First-principles data

According to LAK on r2SCAN geometries, a Ga atom (bonded to 4 O; to 5 O without the defect; 3.71 Å from the defect) at an O vacancy holding two H (charge 0; as two H on metals; the missing O was bonded to 3 In and 1 Ga; nearest metals Ga at 1.9 Å, In at 2.3 Å, In at 2.4 Å, In at 2.8 Å and In at 3.6 Å) in low-density amorphous InGaZnO4 (5.53 g/cm³) (remark: such values missed their lab check; a learned potential made the glass; includes a lasting rearrangement of the glass) has a ⁷¹Ga quadrupole coupling constant (C_Q) of 14.7 MHz.